## interstitial H in amorphous In-W-Zn oxide (In:W:Zn = 3:1:2), 155-atom sample no. 2
HSE06 + transition-state theory with r²SCAN prefactors results
remark: a learned potential made the glass; the activation energy is too high, to judge by measurements on In-Ga-Zn oxides
Ea of defect diffusion in charge state +1, 100–400 °C: 1.00 eV
common logarithm of the pre-exponential diffusion constant D₀ in cm² s⁻¹, charge state +1, 100 to 400 °C: -2.0

## interstitial H in amorphous SnO2, 156-atom sample no. 3
r²SCAN + transition-state theory results
remark: a learned potential made the glass; the activation energy is too high, to judge by measurements on In-Ga-Zn oxides
Ea of defect diffusion in charge state +1, 100–400 °C: 1.12 eV
common logarithm of the pre-exponential diffusion constant D₀ in cm² s⁻¹, charge state +1, 100 to 400 °C: -2.7

## interstitial H in amorphous In-Ti oxide (In:Ti = 5:1), 155-atom sample no. 6
r²SCAN + transition-state theory results
remark: a learned potential made the glass; the activation energy is too high, to judge by measurements on In-Ga-Zn oxides
Ea of defect diffusion in charge state +1, 100–400 °C: 1.31 eV
common logarithm of the pre-exponential diffusion constant D₀ in cm² s⁻¹, charge state +1, 100 to 400 °C: -1.8

## interstitial H in non-crystalline In-Si oxide of metal ratio In:Si = 5:1, N = 155 atoms, sample 6
DD-PBE0 + transition-state theory with r²SCAN prefactors results
remark: a learned potential made the glass; the activation energy is too high, to judge by measurements on In-Ga-Zn oxides
Ea of defect diffusion in charge state +1, 100–400 °C: 1.56 eV
common logarithm of the pre-exponential diffusion constant D₀ in cm² s⁻¹, charge state +1, 100 to 400 °C: -1.6